DFT results

Crystal & Symmetry & Theory & Remark & Electron effective mass [mₑ] \\
\hline
monoclinic BaCa$_{2}$I$_{4}$Br$_{2}$ & C2 & PBEsol & doubtful & 0.74 \\
orthorhombic InAlBP$_{3}$ & Pmn2$_{1}$ & LDA & - & 0.36 \\
CsRbK4Te2H2 & I4/mmm & mTASK & - & 0.49 \\
AgYS2 & I41/amd & AM05 & - & 0.25 \\
monoclinic Ag$_{2}$PbCl$_{4}$ & C2/m & r2SCAN & - & 0.75 \\
monoclinic OsRuFe$_{2}$P$_{8}$ & C2/m & PBEsol & - & 1.16 \\
rhombohedral YScIn$_{2}$N$_{4}$ & R$\bar{3}$m & PBEsol & doubtful & 0.60 \\
hexagonal FrLuTe$_{2}$ & P6$_{3}$/mmc & PBEsol & - & 0.40 \\